Computed values

We ran harmonic transition-state theory on optB88-vdW//rev-vdW-DF2 on the reaction Ru(Me-amd)(CO)2* → Ru(CO)2* + Me-amd* on Al/Ru-terminated RuAl(110) (Me-amd: N,N'-dimethylacetamidinate) (remark: the same calculation in rev-vdW-DF2 missed its lab check on barriers; only an estimate, as no saddle converged) and found that its log10(k_f/s⁻¹) at 200 °C is 5.4, its log10(k_f/s⁻¹) at 300 °C is 6.7, its log10(k_f/s⁻¹) at 400 °C is 7.6 and its log10 of the reverse rate constant in s⁻¹ at 300 °C, per site at unit coverages is 7.9.

When a surface O atom (bonded to 2 H and Al; donating an H bond to Cl, donating an H bond to O; level with the adsorbate-free surface's top heavy atom) beside intact adsorbed ZrCl4 on OH/H₂O-terminated AlN(0001) (3:1, one adsorbate on each top Al atom) (coverage 1.00 × 10¹⁴ cm⁻²) is calculated with r2SCAN+rVV10 (remark: the slab has an unscreened polarization field; the surface is metastable, as it has a lower form; partly dissociated, with a bond stretched by over 18%; a bond of the surface opens), the shortest O-H bond distance is 0.99 Å, the distance from O to its farthest bonded H neighbor is 1.03 Å, the r(O-Al) is 1.83 Å, the H···O distance of the donated hydrogen bond is 1.53 Å and the H···Cl distance of the donated hydrogen bond is 2.07 Å.

We ran B3LYP-D4/C-PCM on the second intermediate in the aqueous cleavage of the Sc-O bond of Sc(OH)2(H2O)-OSi(OH)3 (a cluster model of a silicate of Sc) by HCl (3 further explicit waters, etchant at 1 mol/L, its parts already together, a path on which the metal first binds the new group; at this point: with the bond whole and a new group other than water on the metal) and found that its Sc-O bond distance (bond to the leaving group) is 2.317 Å, its new Sc–Cl bond length is 2.523 Å and its angle of the new bond relative to the bond to the leaving group is 85 degrees.

When the N adatom on acetylacetonate-covered Ru(0001) (2.5 ligands nm⁻²) (1.59 nm² cell, acac: acetylacetonate) is calculated with rev-vdW-DF2, the shortest adsorbate-to-substrate N–Ru bond distance is 1.88 Å.

We ran HSE06 on r2SCAN+rVV10 geometries on non-polar orthorhombic (Pbcn) HfO2 with Sr on 3.12% of the cation sites and Ta on 6.25% of the cation sites (stress-free, one quasi-random Hf29Ta2SrO64 cell) (remark: not checked against measurements) and found that its calculated VBM–CBM gap (counting any defect levels) is 5.81 eV.

When the reaction Ge-Se + H2O → Ge-OH + H-Se of one molecule with one Ge-Se bond in vitreous GeSe₂ (at the bond giving the lowest saddle point located) is calculated with r2SCAN+rVV10 (remark: barely checked against measurements; a learned potential made the glass; probably about 0.2 eV too low, to judge by coupled cluster on molecules), the energy barrier relative to the most stable pre-reaction complex at the bond is 0.68 eV.

We ran HSE06 ΔSCF on r2SCAN geometries on N on P's site next to a vacancy of P in zinc-blende GaP [F-43m] (charge +1, atom: N with 4 Ga at 1.96 to 2.09 Å, part of the defect) (remark: such values missed their lab check; one k-point can split like atoms by about 0.3 eV) and found that its ΔE_B(N 1s) relative to N_P (q = 0) is 0.45 eV.

We ran DFT (r2SCAN) on vanadium mononitride [Fm-3m, cubic] (under uniaxial tension along [111], all other stress components relaxed) (remark: in r2SCAN the structure is unstable, or nearly so, even before it's strained) and found that its separation of the vanadium–nitrogen neighbours most extended by the load at 42.5% applied tensile strain is 2.277 Å, its separation of the vanadium–nitrogen neighbours most extended by the load at 45% applied tensile strain is 2.296 Å, its separation of the vanadium–nitrogen neighbours most extended by the load at 47.5% applied tensile strain is 2.315 Å, its separation of the vanadium–nitrogen neighbours most extended by the load at 50% applied tensile strain is 2.335 Å, its separation of the vanadium–nitrogen neighbours most extended by the load at 52.5% applied tensile strain is 2.355 Å and its separation of the vanadium–nitrogen neighbours most extended by the load at 55% applied tensile strain is 2.376 Å.

We ran ωB97M-V/SMD//B3LYP-D4 with no outer waters on the reaction [Sn(H₂O)₅]²⁺ + C₂H₈N₂ ⇌ [Sn(C₂H₉N₂)(OH)(H₂O)₃]²⁺ + H₂O in aqueous solution (ligand, in any protonation state: ethylenediamine) (remark: this method missed its lab check; the method's mean absolute error on like measurements is 9.3 log units) and found that its log10 K_assoc at T = 25 °C is 11.2 and its ΔG° of reaction at 25 °C is -63.7 kJ mol⁻¹.

When the aqueous cleavage of the Mo-O bond of MoO2(OH)-OMoO2OH (a cluster model of MoO3) by OH⁻ (4 further explicit waters, etchant at 1 mol/L, hydrolysis) is calculated with LC-ωPBE-D3(BJ)/SMD//B3LYP-D4 (remark: this method missed its lab check; the change with temperature is unreliable; the metal has fewer neighbors than in many solids, so may react far more easily than its film; the metal may hold too few waters; ωB97M-V's barriers on metals are below measured ones; forms with a further bridge, which can be much lower, were left out), the log₁₀(k_TST/s⁻¹) per bond (80 °C, [etchant] = 1 M) is 6.6.

We ran DFT (r2SCAN) on ruthenium at an interstitial site (Ruᵢ) in orthorhombic PZO (remark: a lower state may be missing; the spin is unsure) and found that its μ_Ru in the PAW sphere at defect charge state q = +5 is 1.98 μ_B and its μ_Ru in the PAW sphere at defect charge state q = +1 is 0.60 μ_B.

We ran LAK ΔSCF on r2SCAN geometries on an In atom (neighbours O at 2.07, 2.17, 2.23, 2.41 and 2.45 Å; H at 1.78 Å; nearest metal Zn at 2.98 Å; 1.78 Å from the defect) at interstitial H (charge -1; as H on metal; nearest metals In at 1.8 Å, Zn at 2.7 Å, In at 2.8 Å, Zn at 2.9 Å and Zn at 2.9 Å) in amorphous oxide of In and Zn in the atomic ratio 1:5 (remark: not checked against measurements; a learned potential made the glass; usually not the lowest form at this charge; includes a lasting rearrangement of the glass; without the cell's charged background, about 0.2 eV higher per unit of positive charge) and found that its ΔE_B(In 3d) with respect to the pristine-film In average is -0.12 eV.

We ran DFT (r2SCAN) on a Zn atom (bonded to 4 O at 1.88 to 2.11 Å) in amorphous oxide of Ga and Zn in the atomic ratio 1:2 (non-defective cell, melt-quench realization 4) (remark: such values missed their lab check; a learned potential made the glass) and found that its nuclear quadrupole coupling constant C_Q of ⁶⁷Zn is -25.6 MHz and its electric-field-gradient (EFG) asymmetry η is 0.73.

When the aqueous cleavage of the Si-N bond of SiF3-NHSiF3 (a cluster model of silicon nitride) by water (3 further explicit waters, in pure water, associative path) is calculated with r2SCAN-D4/SMD//B3LYP-D4 (remark: this method missed its lab check; in ωB97M-V/SMD it lies below a neighboring minimum, so is no barrier from that side), the relative free energy of the second transition structure (H transfer) at 25 °C, with the sum of the isolated reactants set to zero is -28.7 kJ mol⁻¹.

We ran RPBE//r2SCAN+rVV10 on the reaction 1/2 O2(g) → O(surface) on H-terminated Si₀.₅Ge₀.₅(100)-(2×1) (one H per dimer atom) after adsorption of 6.5 O atoms/nm² (1.23 nm^2 surface supercell) (remark: r2SCAN+rVV10 missed its lab check on metals; a rebuilt layer, which a real surface needn't reach; one random arrangement of the alloy) and found that its mean reaction energy between 3.3 nm⁻² and this coverage is -3.56 eV.

When magnesium at the coincidence-lattice interface of molybdenum (110) with the tantalum-terminated (0001) face of WC-type TaN (solute coverage 1 atom per 1.05 nm², 15:14 coincidence cell, 0.4° rotation, TaN strained 1.4% and -0.7%) is calculated with DFT (r2SCAN) (remark: not checked against measurements; an idealized interface, with no sites tried inside the TaN), the ΔE_seg for the most stable segregation site, bulk Mo substitutional reference (negative = attractive) is -0.08 eV.